## m-HfO₂, (Ca_Hf + Ta_Hf) complex, q = 0, S = 1/2, approximately C1 symmetry
r²SCAN on HSE06 geometries results
remark: this charge is never the stable one
net spin on all the Ca atoms: 0.01 electrons
net spin on all the Hf atoms: -0.02 electrons
net spin on all the O atoms: 1.01 electrons
net spin on all the Ta atoms: 0.00 electrons

## beta-Ga₂O₃, (Ca_Ga + V_O) complex, charge +3, spin 1, on the Ga site with 4 O at a mean 1.84 Å and the O site with 3 Ga at a mean 1.91 Å, about C1 symmetry
PBEsol on HSE06 geometries results
net spin on all the Ca atoms: -0.01 electrons
net spin on all the Ga atoms: -0.04 electrons
net spin on all the O atoms: 2.04 electrons

## monoclinic ZrO₂ (P2₁/c), (Ca_Zr + V_O) complex, q = -1, S = 1/2, 3-fold coordinated O site with a mean Zr–O distance of 2.09 Å, approximate C1 symmetry
r²SCAN on HSE06 geometries results
net spin on all the Ca atoms: 0.11 electrons
net spin on all the O atoms: 0.28 electrons
net spin on all the Zr atoms: 0.61 electrons